Computed values

Formula  Space group  System  Functional  Hydrolysis energy (forming H$_2$Se) [eV per H₂O]
InKSc$_2$Se$_4$  No. 10  anion: Se  r²SCAN+rVV10  -0.60